r²SCAN+rVV10 on r²SCAN geometries run on added Ga atom in organosilicate glass (SiCOH), methyl-to-silicon ratio 2:3, mean over cells' lowest sites (remark: not checked against measurements; the glass is a bond-switching model; inside a band) finished: transition level above valence band (+2/+1) = -0.29 eV
DD-r²SCAN run on HfO₂ (Pca2₁), C-C pair (C_O–C_O), in its lowest form at each charge (remark: not checked against measurements) finished: transition level above valence band (+1/0) = 3.93 eV, pressure coefficient of the transition level's height above the valence band (+1/0) = -3 meV/GPa, pressure coefficient of the transition level's depth below the conduction band (+1/0) = 15 meV/GPa
DD-r²SCAN run on Si, interstitial Tc (Tcᵢ), in its lowest form at each charge finished: transition level above valence band (+1/0) = 0.55 eV, pressure coefficient of the transition level's height above the valence band (+1/0) = -6 meV/GPa, pressure coefficient of the transition level's depth below the conduction band (+1/0) = -11 meV/GPa
rev-vdW-DF2 run on vanadium on Mo's site beside a vacancy of S in free-standing monolayer 2H-MoS₂ (remark: such values missed their lab check) finished: transition level above valence band (-1/-2) = 2.59 eV, transition level below conduction band (-1/-2) = -0.86 eV, transition level relative to the vacuum level (-1/-2) = -3.57 eV
DFT-r2SCAN run on GaAs, vacancy-vacancy pair (V_As–V_Ga), in its lowest form at each charge finished: transition level above valence band (0/-2) = 0.48 eV, pressure coefficient of the transition level's height above the valence band (0/-2) = -79 meV/GPa, pressure coefficient of the transition level's depth below the conduction band (0/-2) = 189 meV/GPa
DFT-HSE06 run on AlAs, vacancy-H pair (V_As–Hᵢ), in its lowest form at each charge (remark: not checked against measurements) finished: transition level above valence band (0/-1) = 1.84 eV, pressure coefficient of the transition level's height above the valence band (0/-1) = -3 meV/GPa, pressure coefficient of the transition level's depth below the conduction band (0/-1) = -18 meV/GPa
r²SCAN+rVV10 with HSE06 band edges + a hydrogenic model with r²SCAN's band mass run on ZnTe, substitutional As impurity at the Te site (As_Te) (remark: spin-orbit coupling matters here, and is left out; this method missed its lab check) finished: transition level above valence band (0/-1) = 0.07 eV, transition level below conduction band (0/-1) = 2.25 eV [measured: ZnTe (F-43m): defect level above the valence band 0.079 eV (for As, acceptor)]
DD-RSH-CAM run on 4H-SiC, substitutional Ga impurity at the C site (Ga_C), on the 2b site with 4 Si neighbours at a mean 1.88 Å (remark: this method missed its lab check) finished: transition level above valence band (+2/+1) = 0.78 eV, transition level below conduction band (+2/+1) = 2.56 eV, transition level above valence band (+1/0) = 1.38 eV, transition level below conduction band (+1/0) = 1.96 eV, transition level above valence band (0/-1) = 1.83 eV, transition level below conduction band (0/-1) = 1.50 eV [measured: SiC (4H, P63mc): defect level above the valence band 290 meV (for Ga, acceptor, Hall effect), defect level above the valence band 267 meV, or 0.267 eV (for Ga, acceptor, photoluminescence)]
DFT-HSE06 run on beta-Si₃N₄, substitutional Zr impurity at the Si site (Zr_Si) (remark: less sure for a partly filled d or f shell; the host's gap may be too narrow) finished: transition level above valence band (0/-1) = 4.48 eV, transition level below conduction band (0/-1) = 1.29 eV, transition level above valence band (-1/-2) = 5.10 eV, transition level below conduction band (-1/-2) = 0.67 eV
DFT-HSE06 run on bixbyite Y₂O₃, interstitial Ta (Taᵢ) (remark: a lower state may be missing; spin-orbit coupling matters here, and is left out; less sure for a partly filled d or f shell; the host's gap may be too narrow; this method missed its lab check) finished: transition level above valence band (+3/+2) = 3.24 eV, transition level below conduction band (+3/+2) = 2.42 eV, transition level above valence band (+2/+1) = 4.29 eV, transition level below conduction band (+2/+1) = 1.36 eV, transition level above valence band (+1/0) = 4.63 eV, transition level below conduction band (+1/0) = 1.03 eV
HSE06 + a hydrogenic model with r²SCAN's band mass run on InSb, substitutional Mg impurity at the In site (Mg_In) (remark: an unsure finite-size correction; spin-orbit coupling matters here, and is left out; this method missed its lab check) finished: transition level above valence band (0/-1) = 0.02 eV, transition level below conduction band (0/-1) = 0.35 eV [measured: InSb (F-43m): defect level above the valence band 0.0099 eV (for Mg, acceptor)]
r²SCAN+rVV10 on r²SCAN geometries run on an extra Fe atom in amorphous SiO2, mean over cells' lowest sites (remark: not checked against measurements; a learned potential made the glass) finished: transition level above valence band (+2/+1) = 2.58 eV, transition level above valence band (+1/0) = 3.52 eV, transition level above valence band (0/-1) = 5.24 eV
r²SCAN+rVV10 with HSE06 band edges run on 2H-WSe2 (P63/mmc), interstitial Al (remark: a lower state may be missing) finished: transition level above valence band (+2/+1) = 0.37 eV, transition level below conduction band (+2/+1) = 1.14 eV
DD-r²SCAN run on Si2N2O (Cmc21), Al on Si's site, in its lowest form at each charge (remark: not checked against measurements) finished: transition level above valence band (+1/0) = 0.92 eV, pressure coefficient of the transition level's height above the valence band (+1/0) = 11 meV/GPa, pressure coefficient of the transition level's depth below the conduction band (+1/0) = 52 meV/GPa
DFT-HSE06 run on InGaZnO₄ (P2/m), Ga-Li pair (Ga_Zn–Li_Zn), with its cations ordered, in its lowest form at each charge (remark: not checked against measurements) finished: transition level above valence band (+1/0) = 0.30 eV, pressure coefficient of the transition level's height above the valence band (+1/0) = -26 meV/GPa, pressure coefficient of the transition level's depth below the conduction band (+1/0) = 50 meV/GPa
DFT-HSE06 run on BN (F-43m), vacancy of B, in its lowest form at each charge (remark: not checked against measurements) finished: transition level above valence band (0/-1) = 2.27 eV, pressure coefficient of the transition level's height above the valence band (0/-1) = 2 meV/GPa, pressure coefficient of the transition level's depth below the conduction band (0/-1) = 1 meV/GPa
r²SCAN+rVV10 run on substitutional defect Si_Se in an unsupported 2H-MoSe₂ sheet one monolayer thick (remark: such values missed their lab check) finished: transition level above valence band (0/-1) = 0.96 eV, transition level below conduction band (0/-1) = 0.61 eV, transition level relative to the vacuum level (0/-1) = -4.62 eV
DD-r²SCAN run on diamond-cubic Ge (Fd-3m), vacancy of Ge next to interstitial F, net spin 2 μB at charge -1 and 1 μB at charge -2 (remark: the spin is unsure) finished: transition level above valence band (-1/-2) = 0.52 eV, transition level below conduction band (-1/-2) = 0.18 eV
DD-RSH-CAM run on MgAl2O4 spinel (Fd-3m), interstitial B (remark: a lower state may be missing; the host's gap may be too wide; this method missed its lab check) finished: transition level above valence band (-1/-2) = 8.37 eV, transition level below conduction band (-1/-2) = 0.87 eV, transition level above valence band (-2/-3) = 8.65 eV, transition level below conduction band (-2/-3) = 0.59 eV
DD-RSH-CAM run on monoclinic ZrO₂, substitutional Mn impurity at the Zr site (Mn_Zr) (remark: less sure for a partly filled d or f shell; this method missed its lab check) finished: transition level above valence band (-1/-2) = 2.91 eV, transition level below conduction band (-1/-2) = 3.37 eV
DFT-HSE06 run on YAG (Y₃Al₅O₁₂), substitutional Zn impurity at the Al site (Zn_Al), on the 24d site with 4 O neighbours at a mean 1.77 Å (remark: a charge may not be stable; the host's gap may be too narrow; not checked against measurements) finished: transition level above valence band (+3/+2) = 0.13 eV, transition level below conduction band (+3/+2) = 6.16 eV
r²SCAN with HSE06 band edges run on β-Ga₂O₃, interstitial N (Nᵢ) (remark: a lower state may be missing; the host's gap may be too narrow) finished: transition level above valence band (+1/0) = 2.15 eV, transition level below conduction band (+1/0) = 2.05 eV, transition level above valence band (0/-1) = 3.85 eV, transition level below conduction band (0/-1) = 0.35 eV
dielectric-dependent range-separated hybrid r²SCAN run on oxygen adatom on free-standing single-layer 1T-SnSe₂ (remark: the same atoms are lower as another defect; such values missed their lab check) finished: transition level above valence band (+2/0) = 0.44 eV, transition level below conduction band (+2/0) = 1.92 eV, transition level relative to the vacuum level (+2/0) = -6.61 eV
dielectric-dependent range-separated hybrid r²SCAN run on adatom of Se on the Se face on free-standing monolayer MoSSe (Janus 2H) (remark: a charge is only barely stable; such values missed their lab check) finished: transition level above valence band (0/-1) = 2.51 eV, transition level below conduction band (0/-1) = 0.09 eV, transition level relative to the vacuum level (0/-1) = -3.83 eV